Simulation summary

With hybrid DFT (HSE06), we obtain for a Mg-on-Au substitution (site 2 of 2) in AuCsF4 (space group C2/m) (1 in 4) a theoretical largest gap near E_F of 4.309 eV, a theoretical E_gap (HOMO-LUMO) of 0.252 eV, a net spin magnetic moment per cell of 1 Bohr magnetons and a max. atomic spin moment m_s of 0.244 Bohr magnetons. Calculations on Ga2In2S3Se (space group R3m) with r2SCAN+D3(BJ) yield a lattice parameter a of 3.774 Å and a unit-cell edge length c of 48.17 Å.